Crystal; Space group; Functional; Remark; Mixing energy relative to AgInS2 and CuInS2 in the Ama2 structure [meV per atom]
CuAgIn2S4; Ama2; DFT-PBE; doubtful: it includes the strain energy of another functional's geometry; 12.01